When the gas-phase dissociative ionization e⁻ + IrCp(CO)(CNMe) → IrCp(CO)⁺ + CNMe + 2 e⁻ (CNMe: methyl isocyanide) is calculated with ωB97M-V//ωB97X-D3(BJ) (remark: not checked against measurements; far from the other functionals), the thermochemical reaction threshold ΔE(0 K) is 9.73 eV. When the gas-phase dissociation BCl3(thf) → BCl3 + THF (thf: tetrahydrofuran) is calculated with ωB97M-V//ωB97X-D3(BJ) (remark: not checked against measurements), the bond dissociation energy at 0 K is 0.78 eV. We ran HSE06 on a vacancy of C in C (space group Fd-3m) (charge -2, spin 1, about C3v symmetry, nucleus: C with 4 C at 1.54 to 1.55 Å, 2.45 Å from the atom with the most spin, mean of 6 alike) and found that its smallest-magnitude principal value of the ¹³C hyperfine tensor is 13.1 MHz, its principal ¹³C hyperfine coupling constant of intermediate magnitude is 13.2 MHz, its ¹³C hyperfine principal value Azz (largest in magnitude) is 18.8 MHz and its core-polarization contribution to the ¹³C isotropic hyperfine coupling constant is -1.66 MHz. When a Br dopant on a Se site in 2H-tungsten diselenide (space group P6₃/mmc) (chemical potentials referenced to the elemental phases) is calculated with HSE06 (remark: not converged with the cell's size; not checked against measurements), the defect formation energy of the 0 charge state for EF at the valence band edge is 2.01 eV. We ran B2GP-PLYP-D3(BJ)//ωB97X-D3(BJ) on the gas-phase dissociative electron attachment e⁻ + PbOCl2 → PbOCl⁻ + Cl (remark: not checked against measurements) and found that its thermochemical reaction threshold ΔE(0 K) is -1.63 eV. When a Ta interstitial defect in 4H-silicon carbide (space group P6₃mc) (total magnetic moment 1 μB for q = 0 and 0 μB for q = -1) is calculated with r2SCAN (remark: such values missed their lab check), the emission linewidth at 0 K for hole capture by the -1 charge state is 0.38 eV. When Cu3Al (space group Pmmn) is calculated with r2SCAN, the bulk density of states at the Fermi energy is 0.305 states/(eV atom). We ran r2SCAN on r2SCAN+rVV10 geometries on (Al_Hf, V_O) defect pair at the 180° domain wall parallel to (010) in the polar orthorhombic Pca2₁ phase of Hf₀.₅Zr₀.₅O₂ (wall retaining the tetragonal pattern and polar-layer alignment, layer-by-layer cation order along [001], q = +1, defect at reduced coordinates (0, 0, 0) and (-0.25, -0.25, 0.25) of the nonpolar parent structure, 3-fold oxygen site, 53 Å² of wall per defect) (remark: not checked against measurements; uncorrected for its images' field, which can attract the wall) and found that its absolute value of the defect energy difference between the two domains is 0.132 eV. When the aqueous conversion of [Fe(C3H7NO2)(OH)(H2O)4]²⁺ (octahedral, sextet, ligand bound by 1 carboxyl O, protonated at amine N) to [Fe(C3H6NO2)(H2O)4]²⁺ (octahedral, sextet, ligand bound by 1 amine N and 1 carboxyl O) (balanced by liquid water; ligand, in any protonation state: L-alaninate) is calculated with ωB97M-V/SMD//B3LYP-D4 with no outer waters (remark: not checked against measurements), the ΔG°(25 °C) is 8.2 kJ/mol. When an O atom (bonded to 3 Ga; 3.22 Å from the defect) at an O vacancy holding one H (charge -1; as H on metal; the missing O was bonded to 3 Ga; nearest metals Ga at 1.5 Å, Ga at 1.7 Å, Ga at 2.2 Å, Ga at 2.9 Å and Ga at 3.4 Å) in amorphous Ga2O3 is calculated with HSE06 on r2SCAN geometries (remark: such values missed their lab check; a learned potential made the glass; metals trap two of the electrons, and in HSE06 such forms are almost never as stable as charge +1; includes a lasting rearrangement of the glass), the NQCC C_Q for ¹⁷O is 6.22 MHz. When the etch step *PtF3 + *F → PtF4(g) (the Pt is an adatom, and takes F from the terrace) on Pt(111) with 0.9 F per nm² on its terrace (1.07 nm² cell) is calculated with transition-state theory on r2SCAN+rVV10 (remark: not checked against measurements; its electronic state is in doubt; the products lie above the transition state), the log10 of the rate constant for crossing the barrier (in s⁻¹) at 25 °C is 2.3, the log10 of the rate constant for crossing the barrier (in s⁻¹) at 250 °C is 6.7 and the log10 of the rate constant for crossing the barrier (in s⁻¹) at 600 °C is 9.0. When the reaction Hf-N + NH3 → Hf-NH2 + H-N of one molecule with one Hf-N bond in amorphous Hf2Si2O5N2 (at one 2.38 Å bond picked as typical, with the attacked Hf bonded to 4 O and 2 N, and the leaving N to 2 Si and 2 Hf at angles of 94°, 96° and 141° to the bond) is calculated with transition-state theory on r2SCAN+rVV10 (remark: not checked against measurements; a learned potential made the glass; other bonds change too; may be several orders of magnitude too high; the search is unsure in glasses with a metal; the highest of 2 saddles; no tunnelling or back reaction), the log10(k/s⁻¹) at 25 °C, with the molecule already next to the bond is -18.0 and the log10 of the reaction rate per bond in s⁻¹ at 25 °C, in equilibrium with the gas at 1 bar is -27.7. When thermal ALD of RuAl on Al-terminated RuAl(100) using RuCl₄ followed by Al(N(CH₃)₂)3 and then H₂ (doses: 10 Pa for 2 s then 100 Pa for 10 s then 100 Pa for 10 s, with 5 s purges) is calculated with a mean-field microkinetic model on RPBE//rev-vdW-DF2 (worse than guessing on published processes) (remark: this model missed its lab check; growth from the precursor alone may be false; growth, off the film's composition; the amount may depend on the film's assumed reach; the co-reactant alone keeps depositing its own metal), the net growth per cycle (GPC) of Al at 300 °C is 22 atoms/nm² and the net growth per cycle (GPC) of Ru at 300 °C is 4.6 atoms/nm². When H2O adsorbed on a full inhibitor layer of bis(dimethylamino)dimethylsilane (bound by SiMe2(NMe2)2 + H* → SiC4H12N* + C2H7N; 2.1 per nm²) on amorphous SiO2 with 4.1 OH per nm² (1.45 nm² cell) is calculated with transition-state theory on rev-vdW-DF2//r2SCAN+rVV10 (remark: r2SCAN+rVV10 missed its lab check on layers' densities and losses; one patch of a glass that a learned potential made; the slab has a lower form), the Arrhenius activation energy Ea,des for desorption of the intact molecule, T = 250 °C is 0.56 eV, the base-10 logarithm of the rate constant for desorption of the intact molecule in s⁻¹ at 150 °C is 10.3, the base-10 logarithm of the rate constant for desorption of the intact molecule in s⁻¹ at 250 °C is 11.6, the base-10 logarithm of the rate constant for desorption of the intact molecule in s⁻¹ at 350 °C is 12.5 and the base-10 logarithm of the rate constant for desorption of the intact molecule in s⁻¹ at 450 °C is 13.1. When tellurium-doped germanium (Fd-3m) with a substitutional dopant concentration of 8.1×10²⁰ cm⁻³ (1.85 at.%) (periodic dopants in charge state q = 0, undoped lattice parameters from r2SCAN, w/o SOC, CB edge taken as Ec(L)) is calculated with r2SCAN (remark: the same calculation in HSE06 missed its lab check; the sampled k-points may miss some valleys), the shift of the absorption edge to higher energy in the dopant-free host with the same number of extra electrons in jellium is 0.633 eV, the m*_opt (undoped host + jellium, same electron concentration) is 0.213 m_0 and the intraband plasma frequency of the pure host at equal electron doping with a homogeneous neutralizing background is 3.24 eV. We ran rev-vdW-DF2 on Al(N(CH₃)₂)2Cl(ads) on Al₃Ti(110) (Al termination) and found that its minimum Al-Al bond length between adsorbate and surface is 2.83 angstrom, its minimum adsorbate–surface Al–Ti distance is 2.85 angstrom, its minimum adsorbate–surface N–Al distance is 2.02 angstrom, its Al–N bond length in the adsorbate is 2.02 angstrom, its C–N bond length in the adsorbate is 1.48 angstrom and its Al–Cl bond length in the adsorbate is 2.20 angstrom. We ran HISS on a substitutional Au impurity in α-germanium (total magnetic moment 0 μB for q = +1 and 1 μB for q = 0) (remark: the spin is unsure; from an extrapolated curve; such barriers missed their lab check, and real ones can be far lower) and found that its classical h⁺ capture barrier (CCD curve crossing, q_initial = 0) is 0.02 eV. When interstitial H (charge 0; as H on metal; nearest metals Zn at 1.7 Å, Zn at 2.0 Å, Zn at 2.0 Å, Zn at 2.7 Å and Zn at 3.1 Å) in amorphous InZnO_x (In/Zn = 1/3) is calculated with r2SCAN (remark: not checked against measurements; a learned potential made the glass; the structure isn't a minimum in HSE06; this form is never the stable one in HSE06), the standard deviation of the full EPR spectrum due to In, Ga and H hyperfine splittings is 12.8 mT, the standard deviation of the full EPR spectrum due to In, Ga and H hyperfine splittings excluding the largest-contributing nucleus is 1.2 mT and the unpaired-spin participation ratio relative to the cell size (about 150 atoms) is 0.055. When an O atom (neighbours In at 2.07 Å (which has 4 O), In at 2.26 Å (6 O), In at 2.30 Å (5 O), In at 2.33 Å (5 O); 2.94 Å from the defect) at an O vacancy (charge +1; the missing O was bonded to 3 In; nearest metals In at 2.1 Å, In at 2.4 Å, In at 3.2 Å, In at 3.3 Å and Ga at 3.5 Å) in a-In–Ga–Zn–O with cation ratio In:Ga:Zn = 3:2:1 is calculated with r2SCAN (remark: a learned potential made the glass; it may ionize in a larger cell; this form is never the stable one in HSE06), the s-projected atomic spin population (PAW sphere) is 0.010 electrons and the p-orbital spin population in the atom's PAW sphere is 0.013 electrons. We ran harmonic transition-state theory on rev-vdW-DF2 on the reaction AlH2I* → AlHI* + H* on Mo(110) (remark: this method missed its lab check on barriers; an adsorbate has partly split) and found that its log10 of the reverse reaction rate per site in s⁻¹ at unit coverages and 300 °C is 12.4. When SiPh(OMe)3 adsorbed on bare Cu(111) (coverage 0.67 per nm², intact) is calculated with r2SCAN+rVV10 (remark: this method missed its lab check), the E_slab+ads − E_slab − E_ads,free is -1.49 eV. We ran ωB97X-D3(BJ) on gaseous La(SH)2 (name: bis(sulfanyl)lanthanum) and found that its centre-to-ligand La–S distance is 2.657 angstrom and its sulfur–lanthanum–sulfur angle is 112 °. We ran rev-vdW-DF2 on r2SCAN+rVV10 geometries on the reaction B-C + H2O → B-OH + H-C of one molecule with one B-C bond in a-SiBCN containing 8 at.% H (Si₂₈B₂₄N₅₄C₈H₁₀ cell) (one site chosen for a low TS energy: bond length 1.59 Å, B under attack bound to 2 N and 1 C, departing C bound to 3 B and 1 Si at 99°, 116° and 126° from the bond) (remark: barely checked against measurements; the glass is a bond-switching model; this glass's gap and easiest reactions may be those of defects; probably about 0.2 eV too low, to judge by coupled cluster on molecules) and found that its ETS (vs. free gas + empty glass) is -0.04 eV and its activation barrier ΔE‡ referenced to the molecule's most stable precursor state at the bond is 1.01 eV. We ran CCSD(T)//ωB97X-D3(BJ) on gaseous SbI2 (name: antimony diiodide) (remark: not checked against measurements; probably a little low, as the bonds to iodine come out too short) and found that its electron affinity at the fixed neutral geometry is 1.90 eV. We ran HSE06 on the Σ25 (430)[001] symmetric tilt grain boundary in rock-salt MgO (remark: not checked against measurements; the work of separation may be too high; may not be converged; may depend on the cell's size) and found that its work of separation (W_sep) is 1.47 J m-2. We ran r2SCAN+rVV10 on the reaction HfCp2Me2 → Hf(C5H5)Me2* + C5H5* (HfCp2Me2 = bis(cyclopentadienyl)dimethylhafnium) on bare TiN(100) slab (in-plane cell area 1.16 nm²) (remark: this method missed its lab check on barriers) and found that its activation energy Ea referenced to the adsorbed state is 1.28 eV and its ΔE‡ relative to the separated reactants is 0.28 eV. When the H-elimination step cyclo[CH(CH₂CH₃)CH₂CH₂CH₂CH₂CH₂]* → cyclo[C(CH₂CH₃)CH₂CH₂CH₂CH₂CH₂]* + H* on an Ru(101̄5) slab is calculated with harmonic transition-state theory on RPBE//rev-vdW-DF2, the log10 of the reverse reaction rate per site in s⁻¹ at unit coverages and 300 °C is 5.6 and the log10 of the reactive uptake coefficient per gas-surface collision at T = 300 °C is -14.7. We ran RPBE//r2SCAN+rVV10 on the etch step *AuF + *F → AuF2(g) (the Au is an adatom, and takes F from the terrace) on Au(111) with 7.7 F/nm² on the terrace (1.16 nm² slab cell) (remark: not checked against measurements; the initial surface has a lower form; the open-shell product is less sure) and found that its ΔE to the separated products is -0.46 eV. We ran LC-ωPBE-D3(BJ)/SMD//B3LYP-D4 on Si–Si bond cleavage by water in the Si cluster model SiH₂(OH)-SiH₂F in the aqueous phase (associative mechanism, in pure water, 3 extra water molecules treated explicitly) (remark: this method missed its lab check) and found that its G(reactant complex) − G(separated reactants) at 25 °C is 15.0 kJ/mol, its ΔG(separated reactants → TS1) for Si-O formation with 2 H transfers at 25 °C is 75.3 kJ/mol, its G_rel of the intermediate (adduct, 25 °C, separated reactants as reference) is 71.3 kJ/mol, its ΔG(TS2) vs. separated reactants (Si–Si cleavage, 2 H transfers, 25 °C) is 116.5 kJ/mol and its relative Gibbs energy of the post-reaction complex (25 °C, separated reactants as zero) is -93.1 kJ/mol. We ran LAK on r2SCAN geometries on an O atom (bonded to 2 Ga and 1 Zn; 3.01 Å from the defect) at an O vacancy holding one H (charge +1; as H on metal; the missing O was bonded to 2 Ga and 1 Zn; nearest metals Ga at 1.7 Å, Ga at 1.9 Å, Zn at 2.3 Å, Ga at 3.6 Å and In at 3.8 Å) in low-density a-InGaZnO₄ (ρ = 4.75 g/cm³) (remark: such values missed their lab check; a learned potential made the glass) and found that its NQCC C_Q for ¹⁷O is 4.18 MHz. When a Nb interstitial defect in c-silicon (charge 0, spin 1/2, about C3v symmetry, nucleus: Nb with 10 Si at 2.45 to 2.81 Å, part of the defect and with the most spin) is calculated with PBEsol on HSE06 geometries (remark: transition-metal guests' couplings missed their lab check; sensitive to the k-mesh; much of the isotropic part may be the PAW potential's error; the PAW potential put a test molecule's isotropic part far off; the orbital term is left out, and may be large), the ⁹³Nb isotropic hyperfine coupling constant is -17.7 MHz. We ran r2SCAN molecular dynamics on one impact of a neutral 25 eV Ar atom on (100) face of Si₀.₅Ge₀.₅ with a dimer reconstruction of 2×1 periodicity and one chemisorbed chlorine per dimer atom (incident along the normal, on a line that passes 0.53 Å from Cl 2.0 Å above the top and 1.22 Å from Ge at the top, slab at 0 K, depths below the host's highest atom, negative above it) (remark: one trajectory, not a mean) and found that its Ek(slab) after 1.2 fs is 0.00 eV, its Ek(slab) after 7.1 fs is 0.00 eV, its Ek(slab) after 13 fs is 0.01 eV, its Ek(slab) after 19.3 fs is 0.50 eV, its Ek(slab) after 25.7 fs is 5.46 eV and its Ek(slab) after 29.6 fs is 9.13 eV.